Formula; Space group; System; Functional; Result
PbCd₂SeTe₂; P3m1, trigonal; constrained to the PbGe₂SeTe₂ lattice; r2SCAN+rVV10; "average nearest-neighbor distance 2.978 angstrom; first-shell ⟨d⟩ at the Cd site 2.973 angstrom"
In₃Al₂P₃Sb₂; R3m, rhombohedral; applied [112̄0]–[0001] shear of +2.25%; r²SCAN; "average nearest-neighbor distance 2.535 angstrom; shortest Sb–X distance (X in the first shell) 2.623 angstrom; largest Sb–ligand distance in the first coordination shell 2.815 angstrom"
AlHf₄N₄; I4/m, tetragonal; constrained to the ScHf₄N₄ lattice; r²SCAN; average nearest-neighbor distance 2.251 angstrom
4H-tin(IV) sulfide; P6₃mc, hexagonal; applied [11̄00]–[112̄0] shear of +0.75%; HSE06+D3; "average nearest-neighbor distance 2.552 angstrom; shortest S–X distance (X in the first shell) 2.552 angstrom; largest S–ligand distance in the first coordination shell 2.563 angstrom"